r2SCAN run on Mg8PdZn2 (C2/m) finished: resistivity times mean free path along worst axis = 16.3 ×10⁻¹⁶ Ω m²
r2SCAN run on Au8Zn5Ga (I-4) finished: resistivity times mean free path along worst axis = 13.0 ×10⁻¹⁶ Ω m²
r2SCAN+rVV10 run on La6SnP2Te3 (C2/m) finished: resistivity times mean free path along worst axis = 39.9 ×10⁻¹⁶ Ω m²
r2SCAN run on SrLa5In4 (P4/mmm) finished: resistivity times mean free path along worst axis = 174 ×10⁻¹⁶ Ω m², spin polarisation of current = -17 %
r2SCAN run on La3Mg3Co2 (C2/m) finished: resistivity times mean free path along worst axis = 46.1 ×10⁻¹⁶ Ω m²
r2SCAN run on CaLaGaGe (Amm2) finished: resistivity times mean free path along worst axis = 44.6 ×10⁻¹⁶ Ω m²
r2SCAN run on SrMgAlSn2 (I-4m2) finished: resistivity times mean free path along worst axis = 36.6 ×10⁻¹⁶ Ω m²
r2SCAN+rVV10 run on Y6Rh2Te3S (C2/m) finished: resistivity times mean free path along worst axis = 35.5 ×10⁻¹⁶ Ω m²
r2SCAN run on LaCuGe2 (Cmcm) finished: resistivity times mean free path along worst axis = 36.0 ×10⁻¹⁶ Ω m²
r2SCAN run on Pd4Al3Si (R3) finished: resistivity times mean free path along worst axis = 19.2 ×10⁻¹⁶ Ω m²
r2SCAN run on La8Ga2Si (C2/m) finished: resistivity times mean free path along worst axis = 29.7 ×10⁻¹⁶ Ω m²
r2SCAN run on CaAg5Zn2 (Immm) finished: resistivity times mean free path along worst axis = 14.7 ×10⁻¹⁶ Ω m²